Task: estimate the r²SCAN result for an O atom (neighbours Zn at 1.98 Å (which has 5 O), In at 2.06 Å (5 O), In at 2.18 Å (5 O); 3.78 Å from the defect) at an O vacancy with one H 4.4 Å away (charge -1; as H on metal; the missing O was bonded to 3 In; the metals nearest to the vacant site are In at 1.5 Å, In at 2.2 Å, Ga at 2.5 Å, In at 2.7 Å and In at 3.5 Å) in amorphous In-Ga-Zn oxide (In:Ga:Zn = 3:1:2) (remark: such values missed their lab check; a learned potential made the glass; it may ionize in a larger cell; metals trap two of the electrons, and in HSE06 such forms are almost never as stable as charge +1; includes a lasting rearrangement of the glass).
Answer: ¹⁷O QCC (C_Q) 5.31 MHz and EFG asymmetry parameter η 0.50

Q: What does HSE06 on r²SCAN geometries give for InGaZnO4 (R3m) containing 1.4×10²¹ cm⁻³ of Ta_Zn defects (11.1% of Zn sites) (crystal with Ga and Zn in separate layers, periodic array of neutral dopants, at the undoped r2SCAN lattice, site symmetry m, no spin-orbit coupling) (remark: not checked against measurements; another form is close in energy, and other methods may prefer it)?
A: The Fermi level position above the CBM is 1.943 eV.

Q: What does HSE give for a Ga vacancy near the interface of pseudomorphic In0.5Ga0.5As on InP(001) (5.2 Å into the In0.5Ga0.5As from interface 1, at a site bonded to 4 As) (remark: one site in one model; one charge is only metastable; the defect moves or rebonds away from this site; not converged with the cell's size; this method missed its lab check)?
A: The vertical trap level above EV of In0.5Ga0.5As, charge state +1 → 0 is 1.24 eV, the E_relax after vertical transition (+1 → 0) is 0.31 eV, the vertical trap level above EV of In0.5Ga0.5As, charge state 0 → +1 is 0.53 eV, the E_relax after vertical transition (0 → +1) is 0.40 eV and the mass-weighted atomic displacement on charge capture or emission, ΔQ (+1/0) is 6.0 amu^½ Å.

Q: What does HSE give for a complex of a substitutional beryllium impurity at the aluminum site and a substitutional germanium impurity at the aluminum site in wurtzite aluminium nitride (P63mc) (in its lowest form at each charge) (remark: the pair may not be bound; not checked against measurements)?
A: The change in defect formation energy at -1.5% volumetric strain under hydrostatic deformation, charge state -2, Fermi level at the VBM is 102 meV, the change in defect formation energy at +1.5% volumetric strain under hydrostatic deformation, charge state -2, Fermi level at the VBM is -110 meV, the E_form(ε_biax = -2%) − E_form(ε_biax = 0), (001) plane, q = -2, EF = EV is 249 meV, the E_form(ε_biax = +2%) − E_form(ε_biax = 0), (001) plane, q = -2, EF = EV is -369 meV, the strain-induced shift in formation energy for the lowest-energy defect orientation, uniaxial stress along [100], -1% strain, q = -2, EF = E_VBM is 57 meV and the strain-induced shift in formation energy for the lowest-energy defect orientation, uniaxial stress along [100], +1% strain, q = -2, EF = E_VBM is -67 meV.

Q: What does RPBE give for Co substituting for Al at the Σ3 (112)[1-10] symmetric tilt grain boundary in CsCl-type RhAl (one solute atom per 0.87 nm²) (remark: not checked against measurements)?
A: The min E_seg vs. substitutional solute in bulk RhAl (E_seg < 0: segregation favored) is -0.17 eV.

Q: What does GGA-PBEsol give for monoclinic (P21/c) Hf0.5Zr0.5O2 with La on 6.25% of cation sites and H on 3.12% of anion sites (stress-free, one quasi-random Hf15Zr15La2O62H2 cell) (remark: not checked against measurements)?
A: The average high-frequency dielectric constant ε∞ is 5.14.

Q: What does RPBE give for a single Ga atom adsorbed on TiN(111) with a complete O overlayer at the bulk-continuation N sites (remark: the same calculation in r2SCAN+rVV10 missed its lab check on barriers; an idealized termination)?
A: The lowest hopping diffusion barrier is 0.025 eV.

Q: What does HSE give for a substitutional barium impurity at the yttrium site in Y3Al5O12 garnet (remark: a lower state may be missing; not checked against measurements)?
A: The ZPL energy for electron capture by the 0 charge state is 5.30 eV, the relaxation energy for electron capture in charge state 0 is 1.02 eV, the average vibrational quantum for electron capture by a centre of charge 0 is 65 meV, the lower bound on the HR factor for electron capture at charge 0 is 15.7, the classical CC-diagram barrier to nonradiative electron trapping by a defect of charge 0 is 4.48 eV and the emission peak energy for radiative electron capture in charge state 0 is 4.28 eV.

Q: What does rev-vdW-DF2 give for the reaction of W(C6H6)2(g) with 2 SiCl4(g) and 4 H2(g) to give WSi2(s), 2 C6H6(g) and 8 HCl(g) (remark: this method missed its lab check, putting depositions too far uphill)?
A: The ΔG at 200 °C with each gas at 1 bar is 0.19 eV and the ΔG at 300 °C with each gas at 1 bar is -0.29 eV.

Task: estimate the r²SCAN+rVV10 result for the reaction ZrBr3* + F* + HBr(g) → ZrBr4* + HF(g) at the added Zr atom (originally bonded to 6 F) on β-phase ZrF4(100) with a single added ZrF4 unit (1.54 nm² cell) (remark: not checked against measurements; a state may be metastable).
Answer: energy change on ligand uptake 0.54 eV

Q: What does harmonic transition-state theory on RPBE//rev-vdW-DF2 give for the decomposition of adsorbed Rh(CH2CHCH2)3 to adsorbed Rh(CH2CHCH2)2 and CH2CHCH2 over the rhodium (111) surface with 1.9 preadsorbed CH2CHCH2 per square nanometer (1.57 nm² cell) (remark: the barrier may be far too high, as the path may not begin at the reactant's lowest pose; any barrier to entering the layer is left out; DFT didn't follow the whole path; may be too fast, as any rise to the separated fragments isn't counted)?
A: The log10(reaction probability per collision from the gas) at 300 °C, site blocking by the layer ignored is -15.3.

Task: estimate the DD-RSH-CAM result for a substitutional lead impurity at the aluminum site in Al3N4Y (Cm) (an ordered alloy, on the 2a site with 4 N neighbours at a mean 1.96 Å).
Answer: shortest Pb–N bond length, q = -2 2.37 Å, displacement of Pb from the lattice site in charge state -2 0.29 Å, shortest Pb–N bond length, q = -3 2.42 Å and displacement of Pb from the lattice site in charge state -3 0.47 Å

Q: What does ωB97X-D3(BJ) give for gaseous SeMePh⁺ (doublet, cation of: methyl(phenyl)selenium)?
A: The vibrational zero-point energy is 3.523 eV.

Q: What does r²SCAN on r²SCAN+rVV10 geometries give for a surface Ta atom (bonded to 5 N, and to Cl of the adsorbate; 0.6 Å below the adsorbate-free surface's top heavy atom) beside reacted SiCl2 (split into ClSi (on N and Ta) and Cl (on Ta)) on bare, distorted (100) surface of cubic TaN (coverage 0.65 per nm²) (remark: the thin slab distorts; the surface is metastable, as it has a lower form; includes a rearrangement of the slab; other products may be lower)?
A: The Bader atomic charge q(Ta) in the electronic ground state is 2.12 e and the final-state partial charge on Ta from Bader analysis, including the charge of the core hole is 1.61 e.

Q: What does r²SCAN give for an O atom (bonded to 1 In and 2 Zn; 3.30 Å from the defect) at an O vacancy (charge 0; the missing O was bonded to 1 In, 1 Ga and 2 Zn; nearest metals Ga at 1.3 Å, Zn at 1.8 Å, Zn at 1.9 Å, In at 2.4 Å and In at 3.3 Å) in amorphous 2:3:1 indium-gallium-zinc oxide (remark: not checked against measurements; a learned potential made the glass; with the core hole its sign may differ)?
A: The initial-state contribution to the O 1s binding energy shift from the average over O atoms in the defect-free film is -0.28 eV and the initial-state oxygen 1s core-electron binding energy minus that of the same atom without the defect is 0.03 eV.

Task: estimate the rev-vdW-DF2 result for an ordered monolayer of the carboxylic acid C13H10O2 (R-COOH → RCOO* + H*, R = biphenyl-4-yl, H* on a surface anion) on pristine GaN(10-10) (remark: not checked against measurements; a small difference, which magnifies errors).
Answer: differential reaction energy per molecule from 2.43 to 3.04 molecules/nm² (negative = favorable) -4.5 eV and differential reaction energy per molecule from 3.04 to 4.06 molecules/nm² (negative = favorable) -2.9 eV

Q: What does ωB97X-V give for the activated complex in the gas-phase protolytic reaction between WHBr4 and H2 that yields WH2Br3 and HBr (doublet path)?
A: The breaking tungsten–bromine bond distance is 2.77 Å, the order of the breaking tungsten-bromine bond from Mayer analysis is 0.55, the H–H distance of the bond being broken is 1.12 Å, the Mayer bond order of the breaking H-H bond is 0.24, the W-H distance (forming bond) is 1.76 Å and the Mayer bond index for the forming W-H bond is 0.64.

Task: estimate the HSE result for interstitial chromium in 3R-molybdenum(IV) sulfide (remark: a lower state may be missing; a less sure level; may be too deep; less sure for a partly filled d or f shell; this method missed its lab check).
Answer: E_CBM - E(0/1+) 0.04 eV

Task: estimate the G0W0@ωB97X-D3(BJ)//ωB97X-D3(BJ) result for gaseous InCl3(NMe3) (name: trichloro(trimethylamine)indium) (remark: not checked against measurements).
Answer: binding energy of occupied level 8, counted from the highest, with levels of like energy grouped 14.6 eV, binding energy of occupied level 9, counted from the highest, with levels of like energy grouped 15.5 eV, binding energy of occupied level 10, counted from the highest, with levels of like energy grouped 17.4 eV, binding energy of occupied level 11, counted from the highest, with levels of like energy grouped 18.0 eV, binding energy of occupied level 12, counted from the highest, with levels of like energy grouped 21.2 eV and binding energy of occupied level 13, counted from the highest, with levels of like energy grouped 23.6 eV

Task: estimate the transition-state theory on rev-vdW-DF2//r²SCAN+rVV10 result for the etch step CF4(g) → CF3 (on 2 Ru) + F (on 1 Al and 1 Ru) (CF4 breaking its C-F bond) on clean RuAl(110) surface (1.00 nm² cell) (remark: not checked against measurements; its electronic state is in doubt; r2SCAN+rVV10's magnetism here may be an artefact).
Answer: log10 of the rate per empty site in s⁻¹ for gas-phase reactant at 1 Torr crossing the barrier at 25 °C -17.2, log10 of the rate per empty site in s⁻¹ for gas-phase reactant at 1 Torr crossing the barrier at 250 °C -8.1, log10 of the rate per empty site in s⁻¹ for gas-phase reactant at 1 Torr crossing the barrier at 600 °C -3.0 and log10 k (k in s⁻¹) at 25 °C, starting from the adsorbed state -9.1

Q: What does r²SCAN give for Ag on Zr's site in Pb2ZrTiO6 (R3m)?
A: The shortest Ag–O bond length, q = +4 is 1.97 Å, the displacement of Ag from the lattice site in charge state +4 is 0.16 Å, the shortest Ag–O bond length, q = +3 is 1.99 Å, the displacement of Ag from the lattice site in charge state +3 is 0.30 Å, the shortest Ag–O bond length, q = 0 is 1.99 Å and the displacement of Ag from the lattice site in charge state 0 is 0.15 Å.

Task: estimate the r²SCAN+rVV10 result for the etch step (*Si)2SiI2 + I(g) → (*Si)SiI3 + *Si• (I• breaking the Si-Si back bond; once the site has reacted with 1 HI) on H-terminated Si(111) with one H per top-layer Si atom (1.15 nm² cell) (remark: without the halogen atom's spin-orbit coupling).
Answer: zero-point correction to the adsorption energy before reaction 0.01 eV

Q: What does BEEF-vdW on rescaled rev-vdW-DF2 geometries give for subsurface interstitial O under the Ru(10-11) surface (1.5 O atoms/nm², most stable site 2.15 to 4.3 Å deep) (remark: the same calculation in rev-vdW-DF2 missed its lab check on pure metals)?
A: The energy of absorption of oxygen with respect to gaseous H2O minus H2 (negative when exothermic) is 3.55 eV and the ΔE relative to on-surface O is 4.02 eV.

Task: estimate the transition-state theory on rev-vdW-DF2 on r²SCAN+rVV10 geometries result for one O2 molecule on free-standing 1L h-BN with a double-ring V10 pore, its 8 pore-edge atoms each carrying one H (the relaxed defect's two sides differ, and one is called the upper) (remark: not checked against measurements; the molecule can also react with the sheet; rough, by a factor of ten or more; no tunnelling).
Answer: log₁₀ of the per-pore translocation rate in s⁻¹ from gas at 25 °C and 1 bar 5.3 and log₁₀ of the per-pore translocation rate in s⁻¹ from gas at 400 °C and 1 bar 6.2